Computed values

When SrAg₂BiSb [#129] is calculated with r2SCAN+rVV10, the wavelength (dip in reflectance) is 690 nm and the reflectance (dip in reflectance) is 34 %.
We ran r2SCAN meta-GGA on La₄B₃C₄ [#10] and found that its wavelength (dip in reflectance) is 440 nm and its reflectance (dip in reflectance) is 27 %.
We ran r2SCAN+rVV10 on LiSn₂SbTe₄ [#10] and found that its wavelength (dip in reflectance) is 400 nm and its reflectance (dip in reflectance) is 55 %.
When BaPd₃Te₂ [#12] is calculated with r2SCAN meta-GGA, the wavelength (dip in reflectance) is 740 nm and the reflectance (dip in reflectance) is 20 %.
We ran r2SCAN+rVV10 on BaPdAgSb2 [P4/nmm] and found that its wavelength (dip in reflectance) is 510 nm and its reflectance (dip in reflectance) is 34 %.
When IrAl₂ [#63] is calculated with r2SCAN meta-GGA, the wavelength (dip in reflectance) is 450 nm and the reflectance (dip in reflectance) is 37 %.
When Th₂CH₂ [#164] is calculated with r2SCAN meta-GGA, the wavelength (dip in reflectance) is 410 nm and the reflectance (dip in reflectance) is 25 %.
We ran r2SCAN meta-GGA on YSc₅Ru₄ [#123] and found that its wavelength (dip in reflectance) is 630 nm and its reflectance (dip in reflectance) is 40 %.